Computed values

Within r²SCAN+rVV10, RbZnInI4 in P2_1/m is found to have an electrons per atom (filled shells, Rb 4p) of 6.0, a band centre from the valence band top (filled shells, Rb 4p) of -10.23 eV, an electrons per atom (filled shells, Zn 3d) of 10, a band centre from the valence band top (filled shells, Zn 3d) of -6.29 eV, an electrons per atom (filled shells, In 5s) of 2.0 and a band centre from the valence band top (filled shells, In 5s) of -2.46 eV.
Ca3Co4P4 in I-43m was studied in r2SCAN, where its electrons per atom (filled shells, Co 3d) equals 8.0, its band centre from the Fermi level (filled shells, Co 3d) equals -2.17 eV, its electrons per atom (filled shells, P 3p) equals 4.1 and its band centre from the Fermi level (filled shells, P 3p) equals -4.33 eV.
Within r2SCAN, Na3Ce2InS6 in C2/m is found to have an electrons per atom (filled shells, S 3p) of 4.8 and a band centre from the valence band top (filled shells, S 3p) of -3.15 eV.
BaZnOS in P3m1 was studied in r2SCAN, where its electrons per atom (filled shells, S 3p) equals 5.3 and its band centre from the valence band top (filled shells, S 3p) equals -1.78 eV.
Within r2SCAN, ZrVGa2 in Pnma is found to have an electrons per atom (filled shells, Ga 4p) of 2.3 and a band centre from the Fermi level (filled shells, Ga 4p) of -3.16 eV.
Within r2SCAN, LaCrRuP2 in I-4m2 is found to have an electrons per atom (filled shells, La 5d) of 2.1, a band centre from the Fermi level (filled shells, La 5d) of -2.84 eV, an electrons per atom (filled shells, La 4f) of 0.2, a band centre from the Fermi level (filled shells, La 4f) of -1.91 eV, an electrons per atom (filled shells, Cr 3d) of 5.1 and a band centre from the Fermi level (filled shells, Cr 3d) of -2.33 eV.
LiPbPO4 in Pna21 was studied in r2SCAN, where its electrons per atom (filled shells, Pb 6s) equals 1.9, its band centre from the valence band top (filled shells, Pb 6s) equals -5.09 eV, its electrons per atom (filled shells, Pb 6p) equals 0.9, its band centre from the valence band top (filled shells, Pb 6p) equals -3.20 eV, its electrons per atom (filled shells, P 3p) equals 1.0 and its band centre from the valence band top (filled shells, P 3p) equals -4.96 eV.
Within r2SCAN, Na2MnUN4 in P2/m is found to have an electrons per atom (filled shells, N 2p) of 4.0 and a band centre from the valence band top (filled shells, N 2p) of -2.76 eV.
Ce2RhN3 in Immm was studied in r2SCAN, where its electrons per atom (filled shells, N 2p) equals 3.9 and its band centre from the Fermi level (filled shells, N 2p) equals -3.53 eV.
BaSrMnS3 in Pnma was studied in r²SCAN+rVV10, where its electrons per atom (filled shells, Ba 5p) equals 6.0, its band centre from the valence band top (filled shells, Ba 5p) equals -12.41 eV, its electrons per atom (filled shells, Mn 3d) equals 5.4, its band centre from the valence band top (filled shells, Mn 3d) equals -2.36 eV, its electrons per atom (filled shells, S 3p) equals 5.3 and its band centre from the valence band top (filled shells, S 3p) equals -2.20 eV.
Ba4Bi3CuO12 in I4/mmm was studied in r²SCAN+U, where its electrons per atom (filled shells, Ba 5p) equals 5.9, its band centre from the Fermi level (filled shells, Ba 5p) equals -11.77 eV, its electrons per atom (filled shells, Bi 6s) equals 1.0, its band centre from the Fermi level (filled shells, Bi 6s) equals -9.39 eV, its electrons per atom (filled shells, Bi 6p) equals 1.1 and its band centre from the Fermi level (filled shells, Bi 6p) equals -5.08 eV.
Within r2SCAN, Ru3CuAl4 in Pmmm is found to have an electrons per atom (filled shells, Ru 4d) of 7.7, a band centre from the Fermi level (filled shells, Ru 4d) of -2.42 eV, an electrons per atom (filled shells, Cu 3d) of 9.7, a band centre from the Fermi level (filled shells, Cu 3d) of -3.92 eV, an electrons per atom (filled shells, Al 3p) of 2.1 and a band centre from the Fermi level (filled shells, Al 3p) of -4.12 eV.